First-principles data

Ca2ZnGa4Al3 [C222], Sn substituting for Ga (site 2 of 3), 1 in 12; BLYP; density of states within about 0.4 eV of the Fermi level 0.230 states/eV per atom
terbium nickel arsenide (Tb₂NiAs₂) [P6₃/mmc], Ag substituting for Ni, 1 of 6 replaced; r2SCAN meta-GGA; density of states within about 0.4 eV of the Fermi level 0.891 states/eV per atom; spin polarisation near the Fermi level -64.86 %; net spin moment of the cell 72.81 μB; largest spin moment on one atom 5.995 μB
Ni₃PtGeSi₃ [R3], neutral missing Si atom, 32-atom simulation cell; DFT (PBEsol); density of states within about 0.4 eV of the Fermi level 0.381 states/eV per atom
Ag₁₄GaSn intermetallic [Amm2], neutral missing Ag atom (site 6 of 7), 32-atom simulation cell; rVV10; density of states within about 0.4 eV of the Fermi level 0.290 states/eV per atom
MgPd₄In₃ intermetallic [I4/mmm], Zn substituting for Mg, 1 of 4 replaced; HSE06 hybrid DFT; density of states within about 0.4 eV of the Fermi level 0.276 states/eV per atom
TaNb₅Co₇ intermetallic [R3m]; BLYP; density of states within about 0.4 eV of the Fermi level 1.278 states/eV per atom
hafnium disilicide [C2/c], Sn substituting for Si (next to 4 Hf and 4 Si), 1 of 20 replaced; r2SCAN meta-GGA; density of states within about 0.4 eV of the Fermi level 0.247 states/eV per atom
In₆P₂As₃Sb [P3m1], neutral Sb-on-In antisite defect (site 3 of 6), 36-atom simulation cell; r2SCAN meta-GGA; density of states within about 0.4 eV of the Fermi level 0.414 states/eV per atom
Mg₄Pd₂GaAl intermetallic [P6̄m2], In substituting for Pd (next to 3 Al and 8 Mg), 1 of 8 replaced; DFT (PBEsol) (remark: doubtful); density of states within about 0.4 eV of the Fermi level 0.252 states/eV per atom
tantalum copper germanide (TaCuGe₂) [P4/nmm], neutral Ge-on-Cu antisite defect, 32-atom simulation cell; r²SCAN+SOC; density of states within about 0.4 eV of the Fermi level 0.322 states/eV per atom
Ag₃In intermetallic [P6₃/mmc], Sn substituting for In, 1 of 6 replaced; HSE06 hybrid DFT; density of states within about 0.4 eV of the Fermi level 0.275 states/eV per atom
SrMg₂Rh₂ intermetallic [I4/mmm], neutral missing Rh atom, 25-atom simulation cell; DFT (PBEsol); density of states within about 0.4 eV of the Fermi level 0.460 states/eV per atom
CrB-type ZrAl [Cmcm], Na substituting for Zr, 1 in 12; HSE06 hybrid DFT; density of states within about 0.4 eV of the Fermi level 0.519 states/eV per atom
Mg5Ni [P-62m]; MS-B86bl; density of states within about 0.4 eV of the Fermi level 0.430 states/eV per atom
NiAl8 [I4/mmm], Sn substituting for Al (next to 11 Al and 1 Ni), 1 in 24; OFR2; density of states within about 0.4 eV of the Fermi level 0.395 states/eV per atom
CoPd [P3m1], Zn substituting for Co (site 1 of 6), 16.7% Zn; LDA (VWN); density of states within about 0.4 eV of the Fermi level 1.120 states/eV per atom; spin polarisation near the Fermi level -44.82 %; net spin moment of the cell 9.943 μB; largest spin moment on one atom 1.853 μB